First-principles data

compound & symmetry & case & method & remark & energy of formation [eV] \\
\hline
Ru$_{3}$CoNi$_{2}$Al$_{6}$ intermetallic & Amm2, no. 38 & neutral missing aluminum atom (v$_\text{Al}$) (next to 6 Al, 2 Co, 4 Ni and 2 Ru), 24-atom cell, chemical potentials of the pure elements & PET-OMat-S (machine-learned potential) & - & 3.49 \\
Cd4STe3 & R3m & neutral Cd vacancy (site 3 of 4), 32-atom cell, from the pure elements & DFT-HSE06 & doubtful: it includes the strain energy of another functional's geometry & 3.82 \\
magnesium palladium arsenide Mg$_{2}$Pd$_{3}$As$_{2}$ & C2/m, no. 12 & neutral arsenic on the magnesium site (As$_\text{Mg}$), 28-atom cell, chemical potentials of the pure elements & DFT-PBEsol & - & 1.32 \\
lead gold iodide Pb$_{2}$AuI$_{7}$ & P$\bar{1}$, no. 2 & neutral missing iodine atom (v$_\text{I}$) (site 4 of 4), 30-atom cell, chemical potentials of the pure elements & DFT-HSE06 & doubtful: it includes the strain energy of another functional's geometry & 1.18 \\